| Compound | Space group | System | Theory | Remark | Result |
|---|---|---|---|---|---|
| ScAl2Si2 | P-3m1, No. 164 | - | HSE | - | calculated band gap E_g 0.0 eV |
| B2 MnRh | - | biaxially strained by +2.4% in the (110) plane, cell otherwise fixed | GGA-PBEsol | - | lowest ω_opt(Γ) (< 0 if imaginary) 198.6 cm^-1 |
| TiAuZn | P-3m1, No. 164 | in the TiRhZn lattice | GGA-PBEsol | - | ρ_0λ along c 7.755 10⁻¹⁶ Ω m² |
| Lu2TiO5 | C2/c, No. 15 | - | HSE | - | volume per atom 13 Å³ per atom |
| TaAg3 | P-6m2, No. 187 | - | WC | - | mean density of states in a window of roughly ±0.2 eV centred on E_F 0.486 states/eV per atom; mean magnitude of the group velocity on the Fermi surface 6.278 10⁵ m/s |
| ZnSnSe3 | R-3 | - | SevenNet-0 (machine-learned potential) | - | volume per atom 28 Å³ per atom |
| MgCdHg2Se4 | I-42m, No. 121 | - | DFT-LDA | doubtful: the gap is so narrow that the bands may be inverted | conduction-band effective mass 0.03 m₀ |
| LaAgIn3 | I4mm, No. 107 | - | r2SCAN+rVV10 | - | volume per atom 25 Å³ per atom |
| ScPdSn | P6_3mc, No. 186 | - | LAK | doubtful: it includes the strain energy of another functional's geometry | formation enthalpy -0.7 eV/atom |
| Fe3GaSi2 | P6/mmm, No. 191 | (0001) in-plane biaxial strain of +0.8% | HSE03 | - | mean density of states in a window of roughly ±0.4 eV centred on E_F 0.312 states/eV per atom; maximum local spin moment 2.647 Bohr magnetons; strain energy E_s 1.820 meV/atom; average in-plane stress (tensile positive) 2.394 GPa |
| ScAuTe2 | R3m, No. 160 | - | MACE-MPA-0 (machine-learned potential) | without LO-TO splitting | ω_max(Γ) 192 cm^-1 |
| Rb2NaRhI4Br2 | C2/m, No. 12 | - | r2SCAN+D3(BJ) | - | ⟨ε_∞⟩ 3.963; directionally averaged long-wavelength refractive index 1.991 |
| Sn2As2Te5 | Cm | - | GGA-PBEsol | - | volume per atom 30 Å³ per atom |
| W2Mo2Si7Ge | I4mm | at 4.5 GPa | PBEsol+DMFT | - | maximum long-time d-shell magnetic moment in the paramagnetic phase 0.000 Bohr magnetons; maximum equal-time d-shell moment 1.665 Bohr magnetons; quasiparticle mass enhancement factor m*/m_b 1.030 |
| ZrSnTe4 | P3m1, No. 156 | - | SevenNet-0 (machine-learned potential) | doubtful: it includes the strain energy of another functional's geometry | formation enthalpy -0.5 eV/atom |
| double perovskite Sr2AlTaO6 | Fm-3m | +1.2% uniaxial strain along [001] | HSE | - | volume per atom 12 Å³ per atom |
| Y3As2Bi | P-3m1, No. 164 | (0001) in-plane biaxial strain of -0.8% | DFT-LDA | - | mean density of states in a window of roughly ±0.2 eV centred on E_F 0.218 states/eV per atom |
| In4LaCd | P4/mmm, No. 123 | - | r²SCAN | - | formation enthalpy -0.3 eV/atom |
| B2 NiAl | Pm-3m | - | WC | - | mean density of states in a window of roughly ±0.4 eV centred on E_F 0.441 states/eV per atom |
| Sr2CaMgO4 | I-4m2, No. 119 | - | SG4 | - | conduction-band effective mass 0.33 m₀ |
| BaMnSO | P2_1/m, No. 11 | (010) in-plane biaxial strain of +1% | HSE | - | longest Mn bond length in the first coordination shell 1.987 Å; strain along the (010) plane normal -0.345 % |
| Li2Ge2AsP | Pm, No. 6 | - | GGA-PBEsol | doubtful: the cell and its end members may not have kept one structure | LiGeP–LiGeAs mixing energy (R3m endmembers as reference) 2.884 meV/atom |
| SrHfPt2 | P4/mmm, No. 123 | - | r²SCAN | - | formation enthalpy -1.0 eV/atom |
| Rb2TeS2 | Cmc2_1, No. 36 | biaxially strained by +3% in the (001) plane, cell otherwise fixed | TASK | - | calculated band gap E_g 1.9 eV |